DFT results

- Cu2 H3 Pd2 in Cmmm: DFT-PBEsol calculated density 9.50 g/cc, E$_{compound}$ − E$_{competing}$ phases 22 meV/atom, total density of states (TDOS) at E$_{F}$ 0.21 per eV per atom
- MgMo2N3 in P63/mmc: DFT-r2SCAN cell volume per atom 9.9 Å^3/atom
- Ge1 K2 Pt2 in Immm: DFT-r2SCAN electrical resistivity of a square nanowire 8 nm wide at 300 K (r2SCAN) 19.8 uOhm cm
- Ba1 Ir2 La1 Si6 in P4mm: SCAN net magnetization 0.00 μ_B/atom
- Mo1 N1 O1 in I4$_{1}$md: DFT-r2SCAN calculated density 5.53 g/cc, E$_{compound}$ − E$_{competing}$ phases 206 meV/atom, cohesive energy per atom 5.49 eV per atom, total density of states (TDOS) at E$_{F}$ 0.36 per eV per atom
- Sn1 Sr3 Te4 in Pm$\bar{3}$m: r²SCAN+rVV10 with the gap of HSE06, with independent particles extinction coefficient k of the film at 248 nm 1.51, n$_{film}$(248 nm) 2.42
- P3 Te2 Zr4 in P$\bar{3}$m1: r²SCAN+D4 shear modulus of elasticity 32 GPa, tensile modulus 81 GPa
- In2 Pt1 Ru1 in Fm$\bar{3}$m: Meep, on r²SCAN+rVV10 dense-line contrast of the mask 93.7 %, mask ΔBF between two pitches 6.6 nm